Relaxed structures from a DFT study of Cd on Al's site at the P core of the 30° Shockley partial in AlP (F-43m)

They can include metastable forms and reference structures, such as a clean host or a free molecule. Learned potentials proposed many of the starting structures, and made any amorphous part.

The defect in the dipole's cell (Al287CdP288, charge -1), relaxed in r2SCAN:
576
Lattice="20.7067 -18.9869 0.9243 19.6401 18.9869 -0.847 0 0 15.4947" pbc="T T T"
P 12.083 9.11 -0.366
Al 27.75 9.889 -0.305
P 16.594 5.912 -0.199
P 23.327 5.917 -0.171
Al 18.835 6.698 -0.167
Al 25.556 6.706 -0.226
P 18.817 9.072 -0.182
P 25.528 9.077 -0.228
Al 14.326 9.878 -0.249
Al 21.055 9.86 -0.177
P 14.351 12.252 -0.225
Al 16.597 13.031 -0.151
Al 23.301 13.027 -0.173
Al 16.647 3.539 -0.129
Al 23.396 3.547 -0.115
P 21.066 12.234 -0.143
P 16.654 15.401 -0.064
P 23.355 15.402 -0.099
Al 21.301 0.387 0.027
Al 18.899 16.202 -0.042
Al 14.531 0.397 0.062
Al 25.947 -2.759 0.215
P 12.278 -0.411 0.175
Al 12.493 -2.767 0.279
P 28.295 -6.693 0.367
P 30.564 -3.467 0.358
Al 10.308 -5.914 0.459
Al 30.543 -5.863 0.454
P 10.258 -3.51 0.471
P 8.096 -6.735 0.573
Al 5.957 -2.798 0.685
Al 32.835 -2.72 0.79
P 6.214 -0.432 0.779
Al 3.956 0.395 0.899
P 39.768 -0.411 1.029
Al 37.564 0.397 1.089
P 33.009 -0.364 1.177
P 4.087 2.764 1.161
Al 6.36 3.525 1.18
P 6.433 5.911 1.303
Al 33.315 3.615 1.42
P 33.353 5.978 1.464
Al 8.691 6.716 1.474
Al 10.941 9.906 1.546
P 31.087 2.921 1.572
P 13.203 5.897 1.643
Al 28.884 6.759 1.596
P 28.87 9.117 1.612
P 26.674 5.925 1.705
Al 15.447 6.693 1.723
P 15.448 9.072 1.699
Al 24.403 9.851 1.717
P 29.006 -0.417 1.847
P 11.08 2.63 1.76
P 17.805 2.759 1.822
P 24.513 2.757 1.827
Al 13.269 3.51 1.765
Al 20.036 3.544 1.833
Al 26.733 3.551 1.76
P 19.968 5.914 1.774
Al 22.201 6.698 1.764
P 22.171 9.068 1.755
Al 17.691 9.859 1.752
P 17.711 12.234 1.785
P 24.394 12.217 1.753
Al 19.951 13.026 1.801
Al 24.646 0.387 1.939
P 20.006 15.4 1.88
Al 22.243 16.208 1.852
P 15.736 -0.407 1.97
P 22.423 -0.408 1.975
Al 17.95 0.393 1.953
P 18.081 -16.216 2.127
Al 20.315 -15.416 2.089
P 20.329 -3.561 2.11
Al 15.85 -2.773 2.118
Al 22.564 -2.774 2.108
P 20.389 -13.044 2.164
Al 22.632 -12.253 2.17
Al 15.941 -12.239 2.226
P 22.656 -9.879 2.198
Al 18.176 -9.087 2.206
Al 24.904 -9.096 2.241
P 18.153 -6.717 2.195
P 24.894 -6.721 2.214
Al 20.388 -5.931 2.173
P 13.636 -3.584 2.191
P 27.095 -3.554 2.189
Al 29.337 -2.732 2.225
Al 11.28 0.358 2.237
Al 31.066 0.644 2.167
P 15.944 -9.871 2.256
Al 11.47 -9.115 2.344
P 11.458 -6.755 2.341
Al 13.681 -5.951 2.253
Al 27.138 -5.924 2.281
P 29.4 -9.879 2.388
P 31.669 -6.688 2.423
Al 6.981 -5.993 2.535
Al 9.201 -2.892 2.539
Al 33.929 -5.934 2.626
P 6.981 -3.637 2.615
P 33.983 -3.561 2.712
Al 36.253 -2.782 2.807
P 2.764 -0.401 2.804
Al 7.133 0.42 2.836
Al 0.547 0.401 2.886
P 36.463 -0.415 3.011
Al 34.243 0.361 3.108
P 7.515 2.756 3.146
P 9.219 -0.59 3.219
P 34.39 2.752 3.32
Al 32.234 6.767 3.413
Al 9.831 3.466 3.513
Al 30.033 3.684 3.542
P 9.811 5.866 3.452
P 29.993 6.035 3.53
P 12.065 9.08 3.506
Al 12.058 6.687 3.553
Al 25.552 6.703 3.647
P 25.521 9.07 3.645
Al 14.315 9.866 3.623
Al 27.747 9.862 3.569
P 14.341 12.246 3.649
P 14.466 2.755 3.72
P 27.857 2.761 3.687
P 16.604 5.922 3.673
P 23.323 5.913 3.701
Al 18.842 6.703 3.706
P 18.819 9.073 3.691
Al 21.055 9.858 3.697
P 21.059 12.229 3.73
Al 16.591 13.029 3.725
Al 23.29 13.016 3.701
Al 27.967 0.373 3.818
P 21.161 2.753 3.782
Al 23.386 3.543 3.756
Al 16.688 3.554 3.754
P 16.653 15.403 3.817
P 23.314 15.387 3.775
Al 18.904 16.206 3.834
P 19.056 -0.402 3.917
P 25.745 -0.405 3.901
Al 14.704 0.399 3.927
Al 21.284 0.384 3.895
P 21.423 -16.213 4.016
Al 23.671 -15.418 4.019
Al 19.192 -2.769 4.033
P 12.554 -0.474 4.042
Al 16.971 -15.428 4.079
P 17.041 -13.051 4.147
P 23.754 -13.044 4.102
Al 19.274 -12.256 4.109
P 19.293 -9.882 4.137
Al 21.532 -9.094 4.133
P 21.516 -6.722 4.115
Al 17.025 -5.928 4.129
Al 23.758 -5.935 4.137
P 16.963 -3.558 4.068
P 23.703 -3.565 4.063
Al 25.941 -2.765 4.096
Al 26.014 -12.272 4.156
P 26.036 -9.887 4.188
Al 14.82 -9.084 4.199
P 14.794 -6.716 4.194
P 28.294 -6.688 4.246
P 30.571 -3.459 4.229
Al 12.567 -2.837 4.162
P 12.586 -9.854 4.286
Al 28.282 -9.076 4.297
Al 10.363 -6.083 4.327
Al 30.544 -5.86 4.328
P 10.4 -3.76 4.335
P 8.104 -6.77 4.447
Al 5.889 -2.792 4.557
Al 32.863 -2.751 4.653
P 5.941 -0.411 4.685
Al 3.784 0.428 4.791
Al 31.122 0.644 4.762
P 39.784 -0.404 4.904
Al 37.556 0.391 4.975
P 4.09 2.783 5.027
P 33.186 -0.429 5.073
Al 6.374 3.547 5.077
P 6.422 5.922 5.189
Al 33.334 3.62 5.276
P 33.359 5.981 5.324
Al 8.687 6.68 5.359
Al 10.941 9.894 5.42
P 9.258 -0.597 5.494
P 11.037 2.71 5.513
P 31.126 2.901 5.456
P 13.214 5.915 5.519
Al 28.882 6.765 5.485
P 28.87 9.121 5.497
Al 13.275 3.541 5.605
Al 26.726 3.555 5.611
P 26.672 5.928 5.576
Al 15.461 6.7 5.596
Al 22.204 6.7 5.64
P 15.448 9.075 5.571
P 22.174 9.07 5.63
Al 17.693 9.86 5.625
Al 24.406 9.854 5.592
P 24.4 12.223 5.623
P 17.816 2.757 5.71
P 24.508 2.758 5.695
Al 20.045 3.544 5.715
P 19.97 5.914 5.65
P 17.711 12.233 5.658
Al 19.951 13.025 5.676
Al 22.243 16.204 5.736
P 22.406 -0.411 5.843
P 29.181 -0.354 5.753
Al 24.62 0.388 5.815
P 20.006 15.398 5.757
P 15.735 -0.404 5.915
Al 11.364 0.382 5.875
Al 17.954 0.392 5.861
P 18.076 -16.219 6.002
Al 20.312 -15.42 5.964
P 20.389 -13.045 6.038
Al 22.633 -12.256 6.043
Al 20.387 -5.932 6.043
P 20.326 -3.563 5.977
Al 15.857 -2.771 6.013
Al 22.559 -2.776 5.98
Al 15.944 -12.237 6.095
P 15.945 -9.871 6.121
P 22.657 -9.88 6.073
Al 18.176 -9.087 6.076
Al 24.904 -9.094 6.113
P 18.153 -6.718 6.061
P 24.9 -6.715 6.087
Al 13.681 -5.952 6.15
P 13.644 -3.585 6.119
P 27.118 -3.532 6.063
Al 29.365 -2.696 6.1
Al 27.145 -5.908 6.157
Al 9.229 -2.899 6.185
P 29.407 -9.911 6.25
Al 11.471 -9.111 6.256
P 11.458 -6.75 6.289
P 31.665 -6.699 6.296
Al 6.986 -5.98 6.393
P 7.001 -3.617 6.446
Al 33.924 -5.939 6.507
Al 7.245 0.397 6.499
P 33.971 -3.565 6.606
Al 36.238 -2.777 6.685
P 2.752 -0.407 6.736
Al 0.543 0.402 6.789
P 36.425 -0.406 6.904
Al 34.206 0.415 7.032
P 7.542 2.72 7.01
P 34.388 2.789 7.202
P 9.816 5.857 7.334
Al 32.239 6.731 7.284
Al 9.83 3.459 7.366
Al 30.008 3.628 7.395
P 29.999 5.989 7.396
Al 12.062 6.685 7.436
P 12.064 9.077 7.382
Al 27.751 9.888 7.443
P 16.596 5.912 7.55
Al 25.557 6.706 7.522
P 25.529 9.077 7.519
Al 14.316 9.859 7.499
P 14.342 12.236 7.522
Al 27.981 0.414 7.637
P 14.414 2.75 7.58
P 27.823 2.778 7.553
Al 16.66 3.54 7.622
Al 23.401 3.548 7.632
P 23.329 5.918 7.576
Al 18.838 6.699 7.58
P 18.817 9.072 7.565
Al 21.056 9.861 7.57
P 21.067 12.236 7.604
Al 16.59 13.022 7.596
Al 23.303 13.029 7.574
P 23.358 15.406 7.647
P 21.178 2.755 7.658
P 16.65 15.394 7.683
Al 18.896 16.199 7.704
P 19.093 -0.409 7.793
P 25.761 -0.395 7.75
Al 14.541 0.39 7.814
Al 21.306 0.387 7.775
P 21.43 -16.211 7.888
Al 23.681 -15.416 7.895
P 16.985 -3.571 7.943
P 23.704 -3.56 7.934
Al 19.207 -2.776 7.909
P 12.283 -0.412 7.94
Al 16.974 -15.417 7.955
P 17.04 -13.041 8.021
P 23.751 -13.043 7.981
Al 19.273 -12.25 7.982
Al 26.006 -12.262 8.042
P 19.29 -9.877 8.011
Al 21.529 -9.089 8.005
P 21.514 -6.717 7.987
Al 17.036 -5.939 8.003
Al 23.757 -5.932 8.009
Al 12.496 -2.776 8.034
Al 25.944 -2.756 7.962
P 26.033 -9.882 8.061
Al 14.828 -9.104 8.072
P 14.812 -6.74 8.066
P 28.294 -6.702 8.114
P 30.562 -3.472 8.105
P 12.602 -9.897 8.159
Al 28.286 -9.092 8.163
Al 10.31 -5.917 8.209
Al 30.541 -5.868 8.202
P 10.261 -3.513 8.223
P 8.097 -6.736 8.32
Al 5.96 -2.79 8.427
Al 32.833 -2.724 8.537
P 6.223 -0.414 8.516
Al 3.956 0.395 8.641
P 39.764 -0.414 8.773
Al 37.56 0.396 8.834
P 33.01 -0.368 8.925
P 4.113 2.765 8.893
Al 6.385 3.538 8.951
P 6.427 5.918 9.054
Al 33.313 3.612 9.168
P 33.352 5.975 9.212
Al 8.688 6.683 9.243
P 31.086 2.916 9.321
Al 28.885 6.758 9.344
Al 10.941 9.897 9.298
P 10.983 2.685 9.373
P 13.202 5.896 9.401
P 15.444 9.068 9.448
P 28.87 9.116 9.359
Al 13.246 3.515 9.487
Al 26.735 3.551 9.508
P 19.97 5.914 9.522
P 26.674 5.925 9.453
Al 15.452 6.69 9.474
Al 22.203 6.699 9.512
P 22.172 9.068 9.502
Al 17.689 9.857 9.5
Al 24.404 9.851 9.464
P 17.709 12.232 9.533
P 24.395 12.218 9.5
Al 19.949 13.025 9.548
P 29.005 -0.419 9.593
P 17.817 2.756 9.567
P 24.514 2.757 9.577
Al 20.045 3.544 9.58
P 20.003 15.399 9.626
Al 22.24 16.208 9.597
P 15.743 -0.412 9.719
P 22.425 -0.408 9.724
Al 17.955 0.39 9.7
Al 24.647 0.388 9.688
Al 20.309 -15.414 9.829
P 18.077 -16.216 9.871
P 20.387 -13.042 9.909
Al 22.628 -12.248 9.916
P 22.653 -9.875 9.944
P 18.154 -6.718 9.943
Al 20.389 -5.932 9.922
P 13.643 -3.597 9.936
P 20.331 -3.562 9.859
P 27.093 -3.553 9.934
Al 15.855 -2.778 9.866
Al 22.565 -2.775 9.857
Al 31.065 0.639 9.915
Al 15.94 -12.241 9.974
P 15.944 -9.873 10.005
Al 18.176 -9.088 9.955
Al 24.9 -9.093 9.987
P 24.891 -6.719 9.959
Al 13.684 -5.96 9.999
Al 27.136 -5.922 10.024
Al 29.335 -2.733 9.971
Al 11.241 0.382 9.963
P 29.408 -9.909 10.122
Al 11.47 -9.116 10.092
P 11.459 -6.757 10.091
P 31.667 -6.697 10.169
Al 6.981 -5.99 10.28
Al 9.2 -2.886 10.287
Al 33.927 -5.939 10.374
P 6.98 -3.633 10.357
P 33.982 -3.565 10.459
P 2.759 -0.401 10.542
Al 36.251 -2.784 10.554
Al 0.542 0.401 10.627
Al 7.119 0.423 10.589
P 36.463 -0.417 10.758
Al 34.244 0.361 10.855
P 7.501 2.756 10.909
P 9.206 -0.581 10.968
P 34.39 2.752 11.067
Al 9.818 3.469 11.249
P 9.807 5.869 11.214
Al 32.235 6.767 11.161
Al 30.034 3.684 11.291
P 29.994 6.035 11.278
Al 12.055 6.688 11.316
P 12.065 9.081 11.257
Al 27.746 9.863 11.315
P 14.457 2.754 11.435
P 27.858 2.761 11.435
P 16.603 5.919 11.422
P 23.323 5.913 11.449
Al 25.552 6.703 11.394
P 18.818 9.071 11.438
P 25.52 9.07 11.392
Al 14.315 9.866 11.375
Al 21.054 9.856 11.444
P 14.341 12.247 11.397
Al 23.286 13.013 11.448
P 21.162 2.752 11.531
Al 23.387 3.543 11.505
Al 16.681 3.551 11.483
Al 18.841 6.701 11.453
P 21.056 12.226 11.477
Al 16.591 13.029 11.473
P 23.306 15.381 11.521
P 25.746 -0.405 11.65
Al 21.284 0.384 11.643
Al 27.967 0.372 11.566
P 16.653 15.403 11.564
Al 18.904 16.207 11.581
P 21.418 -16.212 11.749
Al 23.663 -15.413 11.747
P 19.057 -0.403 11.666
Al 14.691 0.399 11.664
Al 16.971 -15.428 11.826
P 23.751 -13.04 11.843
P 16.965 -3.559 11.818
P 23.703 -3.565 11.812
Al 19.193 -2.77 11.782
Al 25.942 -2.765 11.844
P 12.541 -0.477 11.751
P 17.041 -13.051 11.895
Al 19.274 -12.256 11.857
Al 26.01 -12.264 11.915
P 19.293 -9.882 11.886
P 26.034 -9.88 11.93
Al 14.821 -9.086 11.948
Al 21.532 -9.094 11.882
P 14.795 -6.718 11.943
P 21.517 -6.722 11.864
Al 17.025 -5.929 11.877
Al 23.758 -5.935 11.886
Al 12.565 -2.837 11.893
P 12.586 -9.854 12.034
Al 28.283 -9.075 12.03
P 28.295 -6.687 11.981
P 30.571 -3.458 11.973
Al 10.361 -6.079 12.074
Al 30.544 -5.859 12.073
P 10.397 -3.756 12.081
P 8.103 -6.768 12.193
Al 5.88 -2.802 12.301
Al 32.863 -2.749 12.399
P 5.918 -0.43 12.419
Al 3.77 0.429 12.533
Al 31.123 0.648 12.51
P 39.786 -0.404 12.65
Al 37.557 0.391 12.721
P 33.186 -0.427 12.82
P 4.048 2.786 12.753
Al 6.324 3.548 12.83
P 6.422 5.929 12.933
Al 33.336 3.621 13.024
P 11.088 2.669 13.124
P 33.36 5.982 13.072
Al 8.686 6.717 13.122
P 9.241 -0.582 13.245
P 31.128 2.904 13.204
Al 28.881 6.767 13.232
P 28.869 9.123 13.244
Al 10.94 9.906 13.17
Al 13.261 3.533 13.323
P 13.213 5.915 13.272
P 26.671 5.928 13.324
Al 15.455 6.7 13.345
P 15.451 9.077 13.319
Al 24.405 9.854 13.339
P 17.804 2.758 13.45
P 24.507 2.757 13.444
Al 26.726 3.555 13.359
P 19.968 5.913 13.398
Al 22.202 6.699 13.387
P 22.173 9.069 13.377
Al 17.694 9.86 13.372
P 17.713 12.234 13.406
P 24.399 12.222 13.37
Al 19.951 13.026 13.423
P 29.183 -0.353 13.5
Al 20.036 3.543 13.46
P 20.005 15.398 13.505
Al 22.242 16.204 13.484
P 22.406 -0.411 13.592
Al 11.361 0.392 13.588
Al 17.945 0.393 13.605
Al 24.62 0.388 13.564
P 18.078 -16.219 13.747
Al 20.315 -15.42 13.706
P 20.326 -3.563 13.726
Al 22.559 -2.776 13.729
P 15.725 -0.4 13.655
P 20.39 -13.046 13.784
Al 22.635 -12.258 13.791
Al 15.946 -12.236 13.843
P 22.66 -9.881 13.819
Al 18.177 -9.086 13.825
P 18.153 -6.717 13.811
P 24.902 -6.715 13.834
Al 20.387 -5.932 13.792
P 27.12 -3.533 13.808
Al 15.852 -2.767 13.757
Al 29.367 -2.695 13.847
P 15.946 -9.869 13.871
Al 24.907 -9.093 13.862
Al 13.679 -5.947 13.894
Al 27.148 -5.91 13.901
P 13.639 -3.58 13.858
Al 9.224 -2.884 13.928
P 29.4 -9.879 13.983
Al 11.47 -9.109 14.003
P 11.457 -6.748 14.035
P 31.667 -6.688 14.041
Al 6.984 -5.979 14.14
P 6.998 -3.616 14.192
Al 7.191 0.396 14.24
Al 33.926 -5.933 14.255
P 33.972 -3.559 14.352
Al 36.24 -2.774 14.433
P 2.752 -0.408 14.485
Al 0.543 0.403 14.537
P 36.427 -0.403 14.652
P 7.392 2.68 14.724
Al 34.208 0.418 14.78
P 34.393 2.791 14.95
Al 32.239 6.734 15.032
Al 30.008 3.632 15.142
P 9.818 5.995 15.07
P 29.999 5.992 15.143
Cd 9.813 3.444 15.159
Al 12.051 6.721 15.178
P 14.404 2.755 15.32
P 27.823 2.779 15.3
Al 27.983 0.415 15.385
P 21.171 2.755 15.405
P 19.086 -0.406 15.538
P 25.763 -0.397 15.498
P 21.423 -16.211 15.636
Al 23.674 -15.419 15.643
Al 16.98 -15.417 15.703
P 23.753 -13.045 15.729
Al 19.277 -12.252 15.73
P 21.516 -6.718 15.735
Al 17.033 -5.935 15.75
P 16.98 -3.567 15.69
P 23.706 -3.561 15.682
Al 19.203 -2.773 15.656
P 17.042 -13.041 15.769
Al 26.01 -12.263 15.789
P 19.293 -9.878 15.759
P 26.036 -9.881 15.809
Al 14.827 -9.099 15.82
Al 21.533 -9.092 15.753
P 14.808 -6.733 15.814
Al 23.759 -5.933 15.757
P 12.601 -9.895 15.906
Al 28.287 -9.082 15.911
